DFT results

We ran rev-vdW-DF2 on rhombohedral C in R-3m (+1.6% (0001) biaxial strain) and found that its lattice parameter along the a axis is 2.505 Å, its unit-cell edge length c is 20.62 Å, its volumetric mass density is 2.136 g cm⁻³, its nearest-neighbor distance averaged over all atoms is 1.446 Å, its minimum first-shell coordination distance d_min of C is 1.446 Å and its maximum distance from C to its first-shell neighbors is 1.446 Å. Experiment gives unstrained C (phase not stated) a density of 2.26 g/cm³ (293 K).
When a sheet of As4Se4BrClI2 (+1.5% uniaxial strain along a shortest lattice vector) is calculated with GGA-PBEsol, the lattice parameter along the a axis is 3.875 Å, the unit cell dimension b is 9.738 Å, the nearest-neighbor distance averaged over all atoms is 2.557 Å, the height difference Δz between the highest and lowest atoms is 6.959 Å, the minimum first-shell coordination distance d_min of Se is 2.417 Å and the maximum distance from Se to its first-shell neighbors is 2.658 Å.